First-principles data

HSE06 gives Ca5ZnO6 (C2/m) a HSE06 Fermi surface complexity factor for electrons of 1, a HSE06 conduction-band effective mass in the light-mass direction of 0.40 m_0, a HSE06 conduction-band effective mass in the heavy-mass direction of 0.43 m_0, a minimum vertical separation between the two lowest conduction bands near the CBM (HSE06) of 2.25 eV, an assured electron complexity factor (HSE06) of 1 and an assured electron DOS mass m_de calculated with the HSE06 hybrid functional of 0.41 m_0. HSE06 predicts that Bi₆MoO₁₂ (R-3, No. 148) has a HSE06 Fermi surface complexity factor for electrons of 0.9, a HSE06 conduction-band effective mass in the light-mass direction of 0.64 m_0, a HSE06 conduction-band effective mass in the heavy-mass direction of 1.33 m_0, a minimum vertical separation between the two lowest conduction bands near the CBM (HSE06) of 0.28 eV, an assured electron complexity factor (HSE06) of 0.9 and an assured electron DOS mass m_de calculated with the HSE06 hybrid functional of 0.90 m_0. HSE06 gives CaBiO₃ (P2₁/c, No. 14) a HSE06 Fermi surface complexity factor for electrons of 1, a HSE06 conduction-band effective mass in the light-mass direction of 0.46 m_0, a HSE06 conduction-band effective mass in the heavy-mass direction of 0.99 m_0, a minimum vertical separation between the two lowest conduction bands near the CBM (HSE06) of 0.14 eV, an assured electron complexity factor (HSE06) of 1 and an assured electron DOS mass m_de calculated with the HSE06 hybrid functional of 0.59 m_0. HSE06 predicts that karrooite (magnesium dititanate) (Cmcm, No. 63) has a HSE06 Fermi surface complexity factor for electrons of 2.5, a HSE06 conduction-band effective mass in the light-mass direction of 0.95 m_0, a HSE06 conduction-band effective mass in the heavy-mass direction of 46.69 m_0, a minimum vertical separation between the two lowest conduction bands near the CBM (HSE06) of 0.14 eV, an assured electron complexity factor (HSE06) of 2 and an assured electron DOS mass m_de calculated with the HSE06 hybrid functional of 2.80 m_0. HSE06 gives BaNb2O6 (Pmma) a HSE06 Fermi surface complexity factor for electrons of 5.2, a HSE06 conduction-band effective mass in the light-mass direction of 0.30 m_0, a HSE06 conduction-band effective mass in the heavy-mass direction of 21.26 m_0, a minimum vertical separation between the two lowest conduction bands near the CBM (HSE06) of 0.00 eV, an assured electron complexity factor (HSE06) of 5.2 and an assured electron DOS mass m_de calculated with the HSE06 hybrid functional of 1.98 m_0. HSE06 predicts that Y2O2(O2) (C2/m) has a HSE06 Fermi surface complexity factor for electrons of 3.2, a HSE06 conduction-band effective mass in the light-mass direction of 0.73 m_0, a HSE06 conduction-band effective mass in the heavy-mass direction of 4.77 m_0, a minimum vertical separation between the two lowest conduction bands near the CBM (HSE06) of 0.46 eV, an assured electron complexity factor (HSE06) of 3.1 and an assured electron DOS mass m_de calculated with the HSE06 hybrid functional of 2.39 m_0. HSE06 predicts that Y₂Ga₃Al₃(BO₃)₈ (P1, No. 1) has a HSE06 Fermi surface complexity factor for electrons of 1.9, a HSE06 conduction-band effective mass in the light-mass direction of 1.07 m_0, a HSE06 conduction-band effective mass in the heavy-mass direction of 3.42 m_0, a minimum vertical separation between the two lowest conduction bands near the CBM (HSE06) of 0.19 eV, an assured electron complexity factor (HSE06) of 1.9 and an assured electron DOS mass m_de calculated with the HSE06 hybrid functional of 2.68 m_0. HSE06 gives MgCd₂O₃ (Cmc2₁, No. 36) a HSE06 Fermi surface complexity factor for electrons of 1, a HSE06 conduction-band effective mass in the light-mass direction of 0.28 m_0, a HSE06 conduction-band effective mass in the heavy-mass direction of 0.29 m_0, an assured electron complexity factor (HSE06) of 1, an assured electron DOS mass m_de calculated with the HSE06 hybrid functional of 0.27 m_0 and a smallest vertical energy difference, up to 5 eV, between the electron band and the next band near the conduction band edge in HSE06 of 4.24 eV. HSE06 predicts that magnesium metastannate (R3c, No. 161) has a HSE06 Fermi surface complexity factor for electrons of 1, a HSE06 conduction-band effective mass in the light-mass direction of 0.32 m_0, a HSE06 conduction-band effective mass in the heavy-mass direction of 0.33 m_0, an assured electron complexity factor (HSE06) of 1, an assured electron DOS mass m_de calculated with the HSE06 hybrid functional of 0.32 m_0 and a smallest vertical energy difference, up to 5 eV, between the electron band and the next band near the conduction band edge in HSE06 of 4.05 eV. HSE06 gives wolframite-type InVO4 (P2/c) a HSE06 Fermi surface complexity factor for electrons of 2.1, a HSE06 conduction-band effective mass in the light-mass direction of 1.27 m_0, a HSE06 conduction-band effective mass in the heavy-mass direction of 7.57 m_0, a minimum vertical separation between the two lowest conduction bands near the CBM (HSE06) of 0.55 eV, an assured electron complexity factor (HSE06) of 1.9 and an assured electron DOS mass m_de calculated with the HSE06 hybrid functional of 2.98 m_0. HSE06 predicts that sillenite Bi₁₂GeO₂₀ has a HSE06 Fermi surface complexity factor for electrons of 2.4, a HSE06 conduction-band effective mass in the light-mass direction of 0.94 m_0, a HSE06 conduction-band effective mass in the heavy-mass direction of 0.94 m_0, a minimum vertical separation between the two lowest conduction bands near the CBM (HSE06) of 0.00 eV, an assured electron complexity factor (HSE06) of 2.4 and an assured electron DOS mass m_de calculated with the HSE06 hybrid functional of 1.68 m_0. HSE06 predicts that GaGeO₃ (P-31m, No. 162) has a HSE06 Fermi surface complexity factor for electrons of 1, a HSE06 conduction-band effective mass in the light-mass direction of 0.24 m_0, a HSE06 conduction-band effective mass in the heavy-mass direction of 0.34 m_0, an assured electron complexity factor (HSE06) of 1, an assured electron DOS mass m_de calculated with the HSE06 hybrid functional of 0.30 m_0 and a smallest vertical energy difference, up to 5 eV, between the electron band and the next band near the conduction band edge in HSE06 of 3.19 eV. HSE06 gives byströmite (magnesium antimonate) a HSE06 Fermi surface complexity factor for electrons of 1, a HSE06 conduction-band effective mass in the light-mass direction of 0.29 m_0, a HSE06 conduction-band effective mass in the heavy-mass direction of 0.34 m_0, a minimum vertical separation between the two lowest conduction bands near the CBM (HSE06) of 2.1 eV, an assured electron complexity factor (HSE06) of 1 and an assured electron DOS mass m_de calculated with the HSE06 hybrid functional of 0.31 m_0. HSE06 gives YGaN₂ (Pmc2₁, No. 26) a HSE06 Fermi surface complexity factor for electrons of 1.1, a HSE06 conduction-band effective mass in the light-mass direction of 0.16 m_0, a HSE06 conduction-band effective mass in the heavy-mass direction of 0.40 m_0, a minimum vertical separation between the two lowest conduction bands near the CBM (HSE06) of 2.09 eV, an assured electron complexity factor (HSE06) of 1.1 and an assured electron DOS mass m_de calculated with the HSE06 hybrid functional of 0.28 m_0. HSE06 gives LTON (I2₁2₁2₁, No. 24) a HSE06 Fermi surface complexity factor for electrons of 1.8, a HSE06 conduction-band effective mass in the light-mass direction of 0.49 m_0, a HSE06 conduction-band effective mass in the heavy-mass direction of 3.76 m_0, a minimum vertical separation between the two lowest conduction bands near the CBM (HSE06) of 0.10 eV, an assured electron complexity factor (HSE06) of 1.8 and an assured electron DOS mass m_de calculated with the HSE06 hybrid functional of 1.10 m_0. HSE06 gives Bi₃TaO₇ (C222₁, No. 20) a HSE06 Fermi surface complexity factor for electrons of 2.2, a HSE06 conduction-band effective mass in the light-mass direction of 1.45 m_0, a HSE06 conduction-band effective mass in the heavy-mass direction of 2.09 m_0, a minimum vertical separation between the two lowest conduction bands near the CBM (HSE06) of 0.11 eV, an assured electron complexity factor (HSE06) of 0.9 and an assured electron DOS mass m_de calculated with the HSE06 hybrid functional of 1.06 m_0. HSE06 predicts that strontium metasilicate (Pm-3m, No. 221) has a HSE06 Fermi surface complexity factor for electrons of 1, a HSE06 conduction-band effective mass in the light-mass direction of 0.34 m_0, a HSE06 conduction-band effective mass in the heavy-mass direction of 0.34 m_0, a minimum vertical separation between the two lowest conduction bands near the CBM (HSE06) of 2.67 eV, an assured electron complexity factor (HSE06) of 1 and an assured electron DOS mass m_de calculated with the HSE06 hybrid functional of 0.34 m_0. HSE06 predicts that zircon-type scandium orthovanadate (I4₁/amd, No. 141) has a HSE06 Fermi surface complexity factor for electrons of 1, a HSE06 conduction-band effective mass in the light-mass direction of 0.87 m_0, a HSE06 conduction-band effective mass in the heavy-mass direction of 1.27 m_0, a minimum vertical separation between the two lowest conduction bands near the CBM (HSE06) of 0.85 eV, an assured electron complexity factor (HSE06) of 1 and an assured electron DOS mass m_de calculated with the HSE06 hybrid functional of 1.09 m_0. HSE06 gives strontium pyrotantalate (Cmcm, No. 63) a HSE06 Fermi surface complexity factor for electrons of 1.2, a HSE06 conduction-band effective mass in the light-mass direction of 0.45 m_0, a HSE06 conduction-band effective mass in the heavy-mass direction of 3.44 m_0, a minimum vertical separation between the two lowest conduction bands near the CBM (HSE06) of 0.24 eV, an assured electron complexity factor (HSE06) of 1.2 and an assured electron DOS mass m_de calculated with the HSE06 hybrid functional of 1.08 m_0. HSE06 gives monocalcium dialuminate (C2/c, No. 15) a HSE06 Fermi surface complexity factor for electrons of 1, a HSE06 conduction-band effective mass in the light-mass direction of 0.42 m_0, a HSE06 conduction-band effective mass in the heavy-mass direction of 0.45 m_0, a minimum vertical separation between the two lowest conduction bands near the CBM (HSE06) of 2.49 eV, an assured electron complexity factor (HSE06) of 1 and an assured electron DOS mass m_de calculated with the HSE06 hybrid functional of 0.43 m_0. HSE06 predicts that hexagonal Al₄SiC₄ has a HSE06 Fermi surface complexity factor for electrons of 3.3, a HSE06 conduction-band effective mass in the light-mass direction of 0.29 m_0, a HSE06 conduction-band effective mass in the heavy-mass direction of 0.49 m_0, a minimum vertical separation between the two lowest conduction bands near the CBM (HSE06) of 0.09 eV, an assured electron complexity factor (HSE06) of 3.3 and an assured electron DOS mass m_de calculated with the HSE06 hybrid functional of 0.75 m_0. HSE06 gives thortveitite-type cadmium pyrovanadate a HSE06 Fermi surface complexity factor for electrons of 2, a HSE06 conduction-band effective mass in the light-mass direction of 1.11 m_0, a HSE06 conduction-band effective mass in the heavy-mass direction of 2.75 m_0, a minimum vertical separation between the two lowest conduction bands near the CBM (HSE06) of 0.37 eV, an assured electron complexity factor (HSE06) of 2 and an assured electron DOS mass m_de calculated with the HSE06 hybrid functional of 2.58 m_0. HSE06 predicts that PbGaO(BO₃) (Pnma, No. 62) has a HSE06 Fermi surface complexity factor for electrons of 4.9, a HSE06 conduction-band effective mass in the light-mass direction of 0.53 m_0, a HSE06 conduction-band effective mass in the heavy-mass direction of 2.20 m_0, a minimum vertical separation between the two lowest conduction bands near the CBM (HSE06) of 0.25 eV, an assured electron complexity factor (HSE06) of 4.9 and an assured electron DOS mass m_de calculated with the HSE06 hybrid functional of 3.00 m_0. HSE06 gives BaMg₂O₃ (Immm, No. 71) a HSE06 Fermi surface complexity factor for electrons of 1.1, a HSE06 conduction-band effective mass in the light-mass direction of 0.36 m_0, a HSE06 conduction-band effective mass in the heavy-mass direction of 0.93 m_0, a minimum vertical separation between the two lowest conduction bands near the CBM (HSE06) of 2.21 eV, an assured electron complexity factor (HSE06) of 1.1 and an assured electron DOS mass m_de calculated with the HSE06 hybrid functional of 0.58 m_0. HSE06 predicts that Ba2Si5N8 (Pmn21) has a HSE06 Fermi surface complexity factor for electrons of 2.6, a HSE06 conduction-band effective mass in the light-mass direction of 0.64 m_0, a HSE06 conduction-band effective mass in the heavy-mass direction of 4.45 m_0, a minimum vertical separation between the two lowest conduction bands near the CBM (HSE06) of 0.12 eV, an assured electron complexity factor (HSE06) of 2.6 and an assured electron DOS mass m_de calculated with the HSE06 hybrid functional of 2.47 m_0. HSE06 gives A-type dipraseodymium trioxide (remark: without spin-orbit coupling) a HSE06 Fermi surface complexity factor for electrons of 1.9, a HSE06 conduction-band effective mass in the light-mass direction of 0.77 m_0, a HSE06 conduction-band effective mass in the heavy-mass direction of 0.94 m_0, a minimum vertical separation between the two lowest conduction bands near the CBM (HSE06) of 1.42 eV, an assured electron complexity factor (HSE06) of 1.9 and an assured electron DOS mass m_de calculated with the HSE06 hybrid functional of 1.24 m_0. HSE06 gives LaZn2PN4 (I-42m) a HSE06 Fermi surface complexity factor for electrons of 1, a HSE06 conduction-band effective mass in the light-mass direction of 0.32 m_0, a HSE06 conduction-band effective mass in the heavy-mass direction of 0.39 m_0, a minimum vertical separation between the two lowest conduction bands near the CBM (HSE06) of 1.45 eV, an assured electron complexity factor (HSE06) of 1 and an assured electron DOS mass m_de calculated with the HSE06 hybrid functional of 0.33 m_0. HSE06 predicts that Ga₃SiCN₃ (Pm, No. 6) has a HSE06 Fermi surface complexity factor for electrons of 1, a HSE06 conduction-band effective mass in the light-mass direction of 0.25 m_0, a HSE06 conduction-band effective mass in the heavy-mass direction of 0.30 m_0, a minimum vertical separation between the two lowest conduction bands near the CBM (HSE06) of 1.6 eV, an assured electron complexity factor (HSE06) of 1 and an assured electron DOS mass m_de calculated with the HSE06 hybrid functional of 0.27 m_0. HSE06 predicts that SrSiN₂ (P2₁/c, No. 14) has a HSE06 Fermi surface complexity factor for electrons of 1, a HSE06 conduction-band effective mass in the light-mass direction of 0.32 m_0, a HSE06 conduction-band effective mass in the heavy-mass direction of 0.54 m_0, a minimum vertical separation between the two lowest conduction bands near the CBM (HSE06) of 0.58 eV, an assured electron complexity factor (HSE06) of 1 and an assured electron DOS mass m_de calculated with the HSE06 hybrid functional of 0.43 m_0. HSE06 predicts that barium zinc oxide (P3₁21, No. 152) has a HSE06 Fermi surface complexity factor for electrons of 1, a HSE06 conduction-band effective mass in the light-mass direction of 0.37 m_0, a HSE06 conduction-band effective mass in the heavy-mass direction of 0.41 m_0, a minimum vertical separation between the two lowest conduction bands near the CBM (HSE06) of 1.47 eV, an assured electron complexity factor (HSE06) of 1 and an assured electron DOS mass m_de calculated with the HSE06 hybrid functional of 0.39 m_0. HSE06 predicts that Ba₂SrIn₂O₆ (I4/mmm, No. 139) has a HSE06 Fermi surface complexity factor for electrons of 1.1, a HSE06 conduction-band effective mass in the light-mass direction of 0.29 m_0, a HSE06 conduction-band effective mass in the heavy-mass direction of 0.77 m_0, a minimum vertical separation between the two lowest conduction bands near the CBM (HSE06) of 1.81 eV, an assured electron complexity factor (HSE06) of 1.1 and an assured electron DOS mass m_de calculated with the HSE06 hybrid functional of 0.38 m_0. HSE06 predicts that scheelite-type barium tungsten oxide (I4₁/a, No. 88) has a HSE06 Fermi surface complexity factor for electrons of 2.1, a HSE06 conduction-band effective mass in the light-mass direction of 1.72 m_0, a HSE06 conduction-band effective mass in the heavy-mass direction of 6.58 m_0, a minimum vertical separation between the two lowest conduction bands near the CBM (HSE06) of 0.00 eV, an assured electron complexity factor (HSE06) of 2 and an assured electron DOS mass m_de calculated with the HSE06 hybrid functional of 3.07 m_0.